Computed values

Compound, Symmetry, System, Theory, Remark, Result
baddeleyite-type hafnium dioxide, -, "interstitial H atom next to N substituting for O (H(i)–N(O)), charge +2, at a 3-fold site of O, C1 symmetry, local vibrational mode: the 3rd highest of 3, mainly a stretch of O-N", PBEsol at r2SCAN's lattice, "its lab check passed, but had no case like this", harmonic wavenumber 878 cm-1
gaseous AsO2, -, name: arsenic dioxide, ωB97X-D3(BJ), -, harmonic wavenumber (mode 1 of 3 in ascending order) 287 cm-1; harmonic wavenumber (mode 2 of 3 in ascending order) 892 cm-1; harmonic wavenumber (mode 3 of 3 in ascending order) 942 cm-1
clean Si(111)-2×2 with adatoms, -, "band of the umbrella of GeH3 bonded to Si (one mode per cell) at the reacting site after the step GeH4(g) → GeH3* + H* (at an adatom and the nearest rest atom (bare Si and bare Si)), computational cell 1.5 nm² in area", DFT (PBEsol), the product may have lower forms, harmonic wavenumber 736 cm-1
α-cristobalite SiO2(101) with a single-silanol density of 4.9 nm⁻², -, "band of the bend of OH bonded to Si (one mode per cell) at the reacting site before the step Hf-O-H* + SiCl4 → Hf-O-SiCl3* + HCl (earlier: HfCl4 binds at O-H and loses Cl as HCl, then H2O replaces the grafted group's Cl with OH, releasing HCl (three times)), computational cell 1.6 nm² in area", r2SCAN+rVV10, such values missed their lab check in r2SCAN+rVV10, harmonic wavenumber 1087 cm-1; harmonic wavenumber with D in place of H 808 cm-1
β-Si3N4(0001) with 6.0 NH2 and 6.0 NH per nm², -, "band of the bend of NH bonded to two Si (the lower in wavenumber of 2 such; one mode per cell) at the reacting site before the step N-H* + SiMe2(NMe2)2 → N-SiMe2(NMe2)* + HNMe2, 1.5 nm² cell", rev-vdW-DF2, "such values missed their lab check in r2SCAN+rVV10; less sure, as it couples to atoms that were held", harmonic wavenumber 781 cm-1
4H-carborundum, "P63mc, No. 186", "C-on-Si antisite next to a C-on-Si antisite (CSi–CSi), 4H polytype, charge +2, C1 symmetry, local vibrational mode: the 4th highest of 4 found about its light atoms, mostly of atoms other than the defect's C and C, in a phonon gap", DFT (r2SCAN), "its lab check passed, but had no case like this; the structure may be metastable in r2SCAN; the structure changed as it relaxed; further local modes may be missing", harmonic wavenumber 676 cm-1; harmonic wavenumber (¹³C in place of ¹²C at a C 1.84 Å from the defect's C) 664 cm-1
C, Fd-3m, "interstitial C next to interstitial H, charge -1, Cs symmetry, local vibrational mode: the 2nd highest of 7 found about its light atoms", DFT (r2SCAN), -, harmonic wavenumber 1886 cm-1; harmonic wavenumber (D in place of the defect's H) 1878 cm-1; harmonic wavenumber (¹³C in place of ¹²C at the defect's C) 1863 cm-1; harmonic wavenumber (¹³C in place of ¹²C at a C 1.31 Å from the defect's C) 1850 cm-1
gaseous C2H, -, name: ethynyl radical, ωB97X-D3(BJ), -, harmonic wavenumber (mode 1 of 4 in ascending order) 503 cm-1; harmonic wavenumber (mode 2 of 4 in ascending order) 504 cm-1; harmonic wavenumber (mode 3 of 4 in ascending order) 2124 cm-1; harmonic wavenumber (mode 4 of 4 in ascending order) 3466 cm-1
diamond-cubic germanium, "Fd-3m, No. 227", "interstitial C atom (C(i)), at the measured lattice, charge 0, Cs symmetry, local vibrational mode: the highest of 3, mainly a stretch of Ge-C", DFT (r2SCAN), the ground state's spin is unsure, "harmonic wavenumber 750 cm-1; harmonic wavenumber (64-site cell, one k-point) 758 cm-1; harmonic wavenumber (¹³C in place of ¹²C at the defect's C) 724 cm-1"
corundum (aluminium oxide), -, "O-site vacancy next to C substituting for Al (VO–CAl), charge +3, C1 symmetry, local vibrational mode: the 3rd highest of 3, mostly of atoms other than the defect's C", HSE06 at r2SCAN's lattice, "its lab check passed, but had no case like this", harmonic wavenumber 1113 cm-1
gaseous VOCl2, -, name: dichlorooxovanadium, ωB97X-D3(BJ), -, harmonic wavenumber (mode 1 of 6 in ascending order) 64 cm-1; harmonic wavenumber (mode 2 of 6 in ascending order) 117 cm-1; harmonic wavenumber (mode 3 of 6 in ascending order) 229 cm-1; harmonic wavenumber (mode 4 of 6 in ascending order) 407 cm-1; harmonic wavenumber (mode 5 of 6 in ascending order) 534 cm-1; harmonic wavenumber (mode 6 of 6 in ascending order) 1167 cm-1